Calculated properties

| crystal | functional | shortest distance to an S atom at the most stable adsorption site [Å] | elevation above the unadsorbed surface's outermost atom at the energetically lowest site [Å] | QTAIM (Bader) charge at the minimum-energy site [e] | adatom spin moment magnitude (Hirshfeld) at the preferred adsorption site [Bohr magnetons] |
|---|---|---|---|---|---|
| a single Zn adatom on monolayer MoS2 | r2SCAN+rVV10 | 3.22 | 2.65 | 0.10 | 0.00 |